formula  case  theory  remark  isotropic component of the phosphorus-31 hyperfine tensor [MHz]  anisotropic part of the ³¹P hyperfine tensor, (A∥ − a_iso)/2 [MHz]
zincblende InP  As atom occupying an In lattice site, charge +1, spin 1/2, about Td symmetry, nucleus: P with 1 As at 2.47 Å and 3 In at 2.60 Å, with the most spin, mean of 4 alike  HSE06  the isotropic part lacks core polarization  238  55.7